{"formula": "Fr2ThAt6", "sg": "Fm-3m", "case": "I substituting for At, 1 in 24", "xc": "r²SCAN", "calculated widest gap near the Fermi level [eV]": 3.067, "calculated gap between filled and empty levels [eV]": 3.067}
{"formula": "cubic SrTiO₃", "sg": "Pm-3m", "case": "iridium dopant on a titanium site, sublattice concentration 1/8", "lab value": "undoped SrTiO3 (perovskite, Pm-3m): band gap 3.25 eV (indirect)", "xc": "HSE", "remark": "doubtful", "calculated widest gap near the Fermi level [eV]": 0.892}